Calculated properties

Crystal  Case  Theory  Shortest bond from adsorbate O to surface Cu [Å]
H2O adsorbed on bare Cu(110)  coverage 0.93 per nm², intact  rev-vdW-DF2  2.16